ZnHgSSe (R3m) / DFT (LDA) / theoretical band gap 0.15 eV
CsCoCl3 (P6_3/mmc, #194), no spin / DFT-PBE / theoretical band gap 0.00 eV
HfSnO4 (P-3m1, #164), -2% biaxial strain in the (0001) plane / HSE06@PBE / theoretical band gap 4.06 eV
Tl2SiBrI5 (I4mm) / B3LYP / theoretical band gap 0.98 eV
ordered PbS0.375Se0.625 (Pm, #6), -0.8% biaxial strain in the (001) plane / hybrid DFT (HSE06) / theoretical band gap 0.73 eV
Hf2Nb3 (Fmmm, #69), +0.75% biaxial strain in the (100) plane / DFT-PBE / theoretical band gap 0.00 eV
Mg2Zn2SiGeO8 (Imm2, #44) / HSE06@PBE / theoretical band gap 4.47 eV
ordered In0.25Ga0.75S (P3m1, #156), +2% biaxial strain in the (0001) plane / GW (G₀W₀@PBE) / theoretical band gap 1.87 eV
ScGaAl2N4 (P-42m, #111) / hybrid DFT (HSE06) / theoretical band gap 4.26 eV
Cd2SSe (P-4m2), on the lattice of Hg2SSe / hybrid DFT (HSE06) / theoretical band gap 1.74 eV
ordered W0.5Mo0.5O3 (Cmm2, #35) / vdW-DF-C09 / theoretical band gap 1.00 eV
Sr3AsSb (Pm-3m), on the lattice of Ca3AsSb / vdW-DF-C09 / theoretical band gap 0.25 eV